Simulation summary

CsKCl2F2 in I4mm, Rb_Cs defect, site fraction 1/5 | r2SCAN+D3(BJ)-ATM | substitutional energy: -0.07 eV
NbMo2ReTe8 in Pmm2, Bi_Te defect (site 4 of 4), site fraction 1/32 | rVV10 | substitutional energy: 1.32 eV
rhombohedral Bi2Se3 in R-3m, Lu substituting for Bi, 1 in 14 | r2SCAN+D3(BJ) | substitutional energy: -4.04 eV
FeCoNiB3 in Cm, Cu_Ni defect (site 2 of 2), site fraction 1/6 | optB86b-vdW (remark: doubtful: it includes the strain energy of another functional's geometry) | substitutional energy: 1.26 eV
La2Co3RuGe4 in C222, Rh_Co defect (site 2 of 3), site fraction 1/9 | r²SCAN | substitutional energy: -1.01 eV
SrPd4Si in Pmma, Y substituting for Sr, 1 in 4 | r2SCAN+SOC | substitutional energy: -0.92 eV
GaAlAs2 in P3m1, Cd_Ga defect (site 1 of 3), site fraction 1/12 | MACE-MPA-0+D3(BJ) (machine-learned potential) | substitutional energy: 1.05 eV
CaGa2As2O7 in R32, N_O defect (2-fold site), site fraction 1/21 | GGA-PBEsol | substitutional energy: 4.68 eV